Calculated properties

When the band of the bend of OH bonded to Si (one mode per cell) at the reacting site before the step Hf-O-H* + SiH(NMe2)3 → Hf-O-SiH(NMe2)2* + HNMe2 (earlier: HfCl4 binds at O-H and loses Cl as HCl, then H2O replaces the grafted group's Cl with OH, releasing HCl (three times)) on α-cristobalite SiO₂(101) surface with 4.9 single silanol groups per nm² (1.6 nm² cell) is calculated with r2SCAN+rVV10 (remark: such values missed their lab check in r2SCAN+rVV10), the harmonic frequency is 1087 cm⁻¹ and the ω_harm (D in place of H) is 808 cm⁻¹.